Calculated properties

* a Si vacancy near the interface of SiO2 on 4H-SiC(1-100), 1.1 Å into the 4H-SiC from interface 2, at a site bonded to 3 C + 1 O: TASK (remark: one site in one model; the defect moves or rebonds away from this site; includes a wider rearrangement of the stack; its rebonding leaves an atom further out short of a bond; a broken-symmetry spin state; the same calculation in HSE06 missed its lab check) 0/-2 CTL referenced to the 4H-SiC VBM 1.52 eV
* interstitial O defect in the near-interface region of an Al₂O₃/4H-SiC(0001) stack, 0.4 Å into the amorphous Al2O3 from interface 2, the C face, (000-1), of 4H-SiC against Al2O3, bonded to 3 Si at charge +2, bonded to 2 Al + 1 C at charge -2: TASK (remark: one site in one model; a metastable level in HSE06; includes a wider rearrangement of the stack; the defect moves or rebonds away from this site; the same calculation in HSE06 missed its lab check) 0/-2 CTL referenced to the 4H-SiC VBM 0.02 eV